Calculated properties

When the band of the bend of OH bonded to Si (mixed with the Si-O stretch of OH bonded to Si; motion of the slab's own bonds; the 3rd highest in wavenumber of 3 such; one mode per cell) at the reacting site before the step Mg-O-H* + HfCl4 → Mg-O-HfCl3* + HCl (earlier: MgCp2 binds at O-H and loses Cp as CpH, then H2O replaces the grafted group's Cp with OH, releasing CpH) on α-cristobalite SiO2(101) with 4.9 single silanols per nm² (1.6 nm² cell) is calculated with r2SCAN+rVV10 (remark: not checked against measurements; other bonds also changed, which the equation doesn't show), the IR intensity per cell with the field normal to the surface is 0.0 km/mol.
We ran r2SCAN+rVV10 on the band of the symmetric Si-H stretch of SiH2 bonded to two Si (one mode per cell) at the reacting site before the step SiH2* → Si* + H2(g) (bridging the two atoms of one dimer (Si and Si)) on otherwise clean Si(001)-2×1 (2.4 nm² cell) (remark: not checked against measurements) and found that its IR intensity per cell with the field normal to the surface is 33 km/mol.
We ran GGA-PBEsol on the band of the Si-Cl stretch of Cl bonded to Si (mixed with the symmetric Ru-Si stretch of Si bonded to Cl and three Ru; one mode per cell) at the reacting site before the step SiH2Cl* → SiH2* + Cl* (earlier: SiH2Cl2 dissociates at its bond to Cl) on bare Ru(0001) (1.0 nm² cell) (remark: not checked against measurements; two H had left the Si atom beforehand, which the equation doesn't show) and found that its IR intensity per cell with the field normal to the surface is 76 km/mol.
We ran GGA-PBEsol on the band of the rock of NH2 bonded to two Si (one mode per cell) at the reacting site after the step N-MoF5* + NH3 → N-MoF4(NH2)* + HF (earlier: MoF6 binds at N-H and loses F as HF; one surface proton had also moved) on NH2/NH-terminated β-Si3N4(0001) (6.0 NH2 nm⁻², 6.0 NH nm⁻²) (simulation cell of 1.5 nm²) (remark: not checked against measurements; the product may have lower forms; less sure, as it couples to atoms that were held) and found that its IR intensity per cell with the field normal to the surface is 5.6 km/mol.
We ran r2SCAN+rVV10 on the band of the Hf-O stretch of OH bonded to Hf (mixed with the motion of the slab's own bonds; torsion of OH bonded to Hf; one mode per cell) at the reacting site before the step O-H* + ZrCl4 → O-ZrCl3* + HCl on hydroxylated monoclinic HfO2(-111), with 2.3 terminal OH and 2.3 bridging OH per nm² (1.3 nm² cell) (remark: not checked against measurements; less sure, as it couples to atoms that were held) and found that its IR intensity per cell with the field normal to the surface is 1.3 km/mol.
When the band of the Mo-F stretch of F bonded to Mo (mixed with the Al-O stretch of OH bonded to two Al; one mode per cell) at the reacting site before the step O-H* + (O)2MoF4* → (O)3MoF3* + HF (earlier: MoF6 binds at O-H and loses F as HF, then the grafted group loses F as HF to another O-H) on hydroxyl-terminated α-Al2O3(0001) (15.3 μ-OH/nm²) (simulation cell of 1.4 nm²) is calculated with GGA-PBEsol (remark: not checked against measurements; less sure, as it couples to atoms that were held; rough, from few k-points), the integrated IR absorption intensity per cell, summed over both in-plane polarisations is 340 km/mol.